crystal  space group  case  method  remark  result
WMo5  P2/m  -  SCAN  -  electronic density of states near the Fermi level (within about 0.2 eV) 0.495 states/eV per atom
ordered HfSi₀.₇₅Ge₀.₂₅  P2/m  external pressure of 10 GPa  GGA-PBE  -  electronic density of states near the Fermi level (within about 0.2 eV) 0.378 states/eV per atom
ordered W₀.₅Mo₀.₅N  Pmm2  -1.5% [100] uniaxial strain  LAK  -  electronic density of states near the Fermi level (within about 0.2 eV) 0.505 states/eV per atom; mean Fermi velocity ⟨vF⟩ 5.604 10⁵ m/s
In₄NAsSb₂  R3m  -  rev-vdW-DF2  -  electronic density of states near the Fermi level (within about 0.2 eV) 0.245 states/eV per atom
YCl  R3̄m  -  rev-vdW-DF2  doubtful: the average over energy may be far from the value at the Fermi level itself, and can even change the other way  electronic density of states near the Fermi level (within about 0.2 eV) 1.662 states/eV per atom
LiWO2  R-3m  -  GGA-PBE  -  electronic density of states near the Fermi level (within about 0.2 eV) 0.220 states/eV per atom; mean Fermi velocity ⟨vF⟩ 6.978 10⁵ m/s
YbSnWO₆  P4mm  -  GGA-PBEsol  4f levels left out  electronic density of states near the Fermi level (within about 0.2 eV) 0.701 states/eV per atom
TaAs  P-6m2  -  optB88-vdW  -  electronic density of states near the Fermi level (within about 0.2 eV) 0.155 states/eV per atom; mean Fermi velocity ⟨vF⟩ 3.749 10⁵ m/s
SnCuO₂  Pm  -  PBE+D3(BJ)  doubtful  electronic density of states near the Fermi level (within about 0.2 eV) 0.260 states/eV per atom
SnCdO2  Cm  -  rev-vdW-DF2  doubtful  electronic density of states near the Fermi level (within about 0.2 eV) 0.015 states/eV per atom
CoPtNi  Imm2  -  DFT-LDA  -  electronic density of states near the Fermi level (within about 0.2 eV) 1.028 states/eV per atom; mean Fermi velocity ⟨vF⟩ 3.036 10⁵ m/s; spin polarization around the Fermi energy -61.81 %; largest atomic spin magnetic moment 1.793 μ_B
Ga₄NPSb₂  R3m  external pressure of 1 GPa  r2SCAN meta-GGA  -  electronic density of states near the Fermi level (within about 0.2 eV) 0.123 states/eV per atom
Fe₃Ni₅  Pmm2  under biaxial strain of +1% in the (001) plane, other dimensions fixed  DFT-LDA  -  electronic density of states near the Fermi level (within about 0.2 eV) 1.060 states/eV per atom; spin polarization around the Fermi energy -65.31 %; largest atomic spin magnetic moment 2.619 μ_B
Ag₃Hg  Pm3̄m  -  GGA-PBE  -  electronic density of states near the Fermi level (within about 0.2 eV) 0.255 states/eV per atom; mean Fermi velocity ⟨vF⟩ 13.27 10⁵ m/s
InVSe₄  Cmmm  external pressure of 5 GPa  revPBE  -  electronic density of states near the Fermi level (within about 0.2 eV) 0.569 states/eV per atom; spin polarization around the Fermi energy 39.36 %; largest atomic spin magnetic moment 0.928 μ_B
SrZn2Ge2  I4/mmm  -  r2SCAN meta-GGA  -  electronic density of states near the Fermi level (within about 0.2 eV) 0.177 states/eV per atom